DFT results

- BaSr3Pt (space group Cmc21): r2SCAN+rVV10 exfoliation energy per unit area 46.1 meV/Å², exfoliation energy per atom 283 meV/atom, density of states D(E_F) of the free-standing layer 0.77 per eV per atom, work function W of the 2D sheet 2.47 eV, monolayer thickness t (top to bottom atomic plane) 5.13 Å
- copper tungsten sulfide (space group I-42m): r2SCAN+rVV10 exfoliation energy per unit area 18.9 meV/Å², exfoliation energy per atom 79 meV/atom, depth of the monolayer valence band maximum below the vacuum level 5.87 eV
- CaHI (space group P4/nmm): r2SCAN+rVV10 exfoliation energy per unit area 15.1 meV/Å², exfoliation energy per atom 40 meV/atom, depth of the monolayer valence band maximum below the vacuum level 6.81 eV
- Sb3PoBr7 (space group Cm): r2SCAN+rVV10 exfoliation energy per unit area 13.4 meV/Å², exfoliation energy per atom 71 meV/atom, work function difference ΔΦ between the two faces of the monolayer 0.56 eV, monolayer thickness t (top to bottom atomic plane) 3.80 Å
- BiCuF6 (space group C2/m): r2SCAN+rVV10 exfoliation energy per unit area 29.7 meV/Å², exfoliation energy per atom 97 meV/atom, rigid-layer exfoliation energy 44.5 meV/Å²
- InSbS (space group Cm): r2SCAN+rVV10 exfoliation energy per unit area 38.9 meV/Å², exfoliation energy per atom 167 meV/atom, work function difference ΔΦ between the two faces of the monolayer 2.02 eV, monolayer thickness t (top to bottom atomic plane) 5.48 Å
- YBrF2 (space group R-3m): r2SCAN+rVV10 exfoliation energy per unit area 13.2 meV/Å², exfoliation energy per atom 22 meV/atom, depth of the monolayer valence band maximum below the vacuum level 7.99 eV, monolayer electron affinity 2.48 eV, monolayer thickness t (top to bottom atomic plane) 7.26 Å
- NiBrCl (space group Pmn21): r2SCAN+U+rVV10 exfoliation energy per unit area 14.0 meV/Å², exfoliation energy per atom 51 meV/atom, depth of the monolayer valence band maximum below the vacuum level 7.14 eV, monolayer electron affinity 4.48 eV
- Bi2OS2 (space group Ibam): r2SCAN+rVV10 exfoliation energy per unit area 33.8 meV/Å², exfoliation energy per atom 132 meV/atom, depth of the monolayer valence band maximum below the vacuum level 5.17 eV, monolayer electron affinity 3.36 eV
- PbAl(OH)2F3 (space group P-1): r2SCAN+rVV10 exfoliation energy per unit area 56.5 meV/Å², exfoliation energy per atom 127 meV/atom, rigid-layer exfoliation energy 69.7 meV/Å²
- TiSbSe4 (space group C2/m): r2SCAN+rVV10 exfoliation energy per unit area 18.5 meV/Å², exfoliation energy per atom 75 meV/atom, density of states D(E_F) of the free-standing layer 0.45 per eV per atom, work function W of the 2D sheet 5.70 eV, monolayer thickness t (top to bottom atomic plane) 3.12 Å
- NbBi (space group Pmma): r2SCAN+rVV10 exfoliation energy per unit area 34.4 meV/Å², exfoliation energy per atom 111 meV/atom, density of states D(E_F) of the free-standing layer 0.44 per eV per atom, work function W of the 2D sheet 4.13 eV, monolayer thickness t (top to bottom atomic plane) 5.43 Å
- aluminium arsenite (space group R-3): r2SCAN+rVV10 exfoliation energy per unit area 15.6 meV/Å², exfoliation energy per atom 31 meV/atom, depth of the monolayer valence band maximum below the vacuum level 6.15 eV, monolayer electron affinity 0.93 eV
- Co2PtSe6 (space group C2/m): r2SCAN+rVV10 exfoliation energy per unit area 25.9 meV/Å², exfoliation energy per atom 92 meV/atom, exfoliation energy for a more favorable stacking order 33.1 meV/Å², density of states D(E_F) of the free-standing layer 0.37 per eV per atom, work function W of the 2D sheet 5.60 eV
- Ba2RuRhSi2 (space group P-4m2): r2SCAN+rVV10 exfoliation energy per unit area 35.2 meV/Å², exfoliation energy per atom 103 meV/atom, density of states D(E_F) of the free-standing layer 0.73 per eV per atom, work function W of the 2D sheet 2.45 eV, net magnetisation M of the isolated layer 0.46 μB per formula unit
- TiBi (space group P4/nmm): r2SCAN+rVV10 exfoliation energy per unit area 28.1 meV/Å², exfoliation energy per atom 87 meV/atom, density of states D(E_F) of the free-standing layer 0.65 per eV per atom, work function W of the 2D sheet 4.43 eV, monolayer thickness t (top to bottom atomic plane) 4.51 Å
- MnRhSe4 (space group P2/m): r2SCAN+rVV10 exfoliation energy per unit area 27.6 meV/Å², exfoliation energy per atom 104 meV/atom, rigid-layer exfoliation energy 36.1 meV/Å², density of states D(E_F) of the free-standing layer 0.51 per eV per atom, work function W of the 2D sheet 5.63 eV
- HfCuBi (space group Pmma): r2SCAN+rVV10 exfoliation energy per unit area 26.6 meV/Å², exfoliation energy per atom 60 meV/atom, exfoliation energy for a more favorable stacking order 29.4 meV/Å², density of states D(E_F) of the free-standing layer 0.46 per eV per atom, work function W of the 2D sheet 4.17 eV
- Mn2BrCl3 (space group C2/m): r2SCAN+U+rVV10 exfoliation energy per unit area 11.7 meV/Å², exfoliation energy per atom 47 meV/atom, depth of the monolayer valence band maximum below the vacuum level 7.01 eV, monolayer electron affinity 3.36 eV
- SiPF (space group R3m): r2SCAN+rVV10 exfoliation energy per unit area 12.3 meV/Å², exfoliation energy per atom 44 meV/atom, work function difference ΔΦ between the two faces of the monolayer 1.02 eV, monolayer thickness t (top to bottom atomic plane) 2.54 Å
- indium zinc sulfide (space group R3m): r2SCAN+rVV10 exfoliation energy per unit area 34.2 meV/Å², exfoliation energy per atom 63 meV/atom, exfoliation energy for a more favorable stacking order 34.7 meV/Å², work function difference ΔΦ between the two faces of the monolayer 2.66 eV, monolayer thickness t (top to bottom atomic plane) 9.44 Å
- Ba6PdAs2 (space group C2/m): r2SCAN+rVV10 exfoliation energy per unit area 34.1 meV/Å², exfoliation energy per atom 218 meV/atom, density of states D(E_F) of the free-standing layer 0.58 per eV per atom, work function W of the 2D sheet 2.76 eV, net magnetisation M of the isolated layer 0.30 μB per formula unit
- LaHBrF (space group R-3m): r2SCAN+rVV10 exfoliation energy per unit area 13.2 meV/Å², exfoliation energy per atom 23 meV/atom, depth of the monolayer valence band maximum below the vacuum level 7.89 eV, monolayer electron affinity 3.51 eV
- NaW2O2Br6 (space group Imm2): r2SCAN+U+rVV10 exfoliation energy per unit area 14.2 meV/Å², exfoliation energy per atom 54 meV/atom, exfoliation energy for a more favorable stacking order 14.8 meV/Å², density of states D(E_F) of the free-standing layer 0.10 per eV per atom, work function W of the 2D sheet 5.64 eV
- cobalt(II) fluorosulfate (space group P-3): r2SCAN+U+rVV10 exfoliation energy per unit area 12.3 meV/Å², exfoliation energy per atom 24 meV/atom, depth of the monolayer valence band maximum below the vacuum level 7.56 eV, monolayer electron affinity 3.80 eV
- Sn2OF2 (space group C2/m): r2SCAN+rVV10 exfoliation energy per unit area 22.9 meV/Å², exfoliation energy per atom 72 meV/atom, rigid-layer exfoliation energy 32.4 meV/Å²
- Li2CeMnCl8 (space group P2/m): r2SCAN+U+rVV10 exfoliation energy per unit area 11.2 meV/Å², exfoliation energy per atom 46 meV/atom, exfoliation energy for a more favorable stacking order 11.5 meV/Å², depth of the monolayer valence band maximum below the vacuum level 7.17 eV
- VPS4 (space group C2/m): r2SCAN+rVV10 exfoliation energy per unit area 20.4 meV/Å², exfoliation energy per atom 66 meV/atom, depth of the monolayer valence band maximum below the vacuum level 5.97 eV, monolayer electron affinity 5.62 eV
- InGaSeS (space group P3m1): r2SCAN+rVV10 exfoliation energy per unit area 15.1 meV/Å², exfoliation energy per atom 47 meV/atom, exfoliation energy for a more favorable stacking order 15.6 meV/Å², work function difference ΔΦ between the two faces of the monolayer 0.08 eV, monolayer thickness t (top to bottom atomic plane) 4.99 Å
- C22H18CuEr2N2O18 (space group P-1): r2SCAN+rVV10 (remark: 4f levels left out) exfoliation energy per unit area 18.1 meV/Å², exfoliation energy per atom 25 meV/atom, depth of the monolayer valence band maximum below the vacuum level 5.48 eV, monolayer electron affinity 3.50 eV
- Pd2GeO6 (space group C2/m): r2SCAN+rVV10 exfoliation energy per unit area 23.8 meV/Å², exfoliation energy per atom 61 meV/atom, depth of the monolayer valence band maximum below the vacuum level 8.31 eV, monolayer electron affinity 6.38 eV
- ZrTeS (space group P63mc): r2SCAN+rVV10 exfoliation energy per unit area 17.7 meV/Å², exfoliation energy per atom 75 meV/atom, work function difference ΔΦ between the two faces of the monolayer 0.04 eV